crystal	space group	functional	average volume per atom [Å³/atom]
K2PdF4	P4/mmm	PBEsol	18.1
GeSi3	No. 115	PBE	21.3